Calculated properties

With GGA-PBEsol, we obtain for AgIn (P4/mmm, tetragonal) (+1% biaxial strain in the (100) plane) (remark: without LO-TO splitting) a highest zone-center phonon of 127 cm-1. With GGA-PBE, we obtain for GeO2 (Fm-3m) (remark: doubtful) a density of states within about 0.2 eV of the Fermi level of 0.024 states/eV per atom. Calculations on In2GaSb3 (P3m1) with r²SCAN yield a volume of 33 Å³/atom. Calculations on CCrNZr (R3m, rhombohedral) (-0.5% biaxial strain in the (0001) plane) with SevenNet-0 (machine-learned potential) (remark: not the ground state) yield an energy relative to the unstrained cell of 0.653 meV/atom and a mean in-plane stress, positive in tension of -1.932 GPa.